DFT results

## Si0.5Ge0.5(100)-(2×1), with one Cl on each dimer atom, recoil ejection of GeCl from the surface, kick 50° from the outward normal at a random open azimuth to the group GeCl as a whole, which has 2 Ge-Ge and 1 Ge-Si bonds to the surface and whose Ge lies 2.05 Å below the highest atom, 1.22 nm² cell at 0 K
r2SCAN+rVV10 on r2SCAN geometries results
remark: not checked against measurements
frozen-atom removal energy (to take neutral GeCl far away with every atom frozen): 5.34 eV

## m-HfO2(-111) (bare, then O exchanged for 2 F, 1.5/nm²), recoil ejection of HfF from the surface, kick along the outward normal to the group HfF as a whole with ligands that it shared with its neighbours, which has 6 Hf-O and 1 F-Hf bonds to the surface and whose Hf lies 1.93 Å below the highest atom, 1.31 nm² cell at 0 K
r2SCAN results
remark: not checked against measurements
frozen-atom removal energy (to take neutral HfF far away with every atom frozen): 21.46 eV

## initially bare Ge(100), with buckled dimers (p(2×2)), then modified (added F: 3.1 per nm²), recoil ejection of GeF from the surface, kick along the outward normal to the group GeF as a whole, which has 3 Ge-Ge bonds to the surface and whose Ge lies 1.67 Å below the highest atom, 1.28 nm² cell at 0 K
RPBE on r2SCAN geometries results
remark: the same calculation in r2SCAN missed its lab check on differences between elements' cohesive energies
frozen-atom removal energy (to take neutral GeF far away with every atom frozen): 3.50 eV